DFT results

PBEsol ΔSCF on r2SCAN geometries run on HfZrO4 (Pc), Si on Hf's site next to Ta on Hf's site, polar orthorhombic phase, Hf and Zr in alternate (001) planes, charge -1, atom: Ta with 7 O at 1.93 to 2.19 Å, part of the defect (remark: such values missed their lab check, which had only other elements; the frozen core may make Ta's shifts 10 to 20% too large; less sure, as charge may have moved towards the hole) finished: Ta 4f core-level binding energy shift relative to substitutional Ta on the Hf site in charge state +1 = -1.27 eV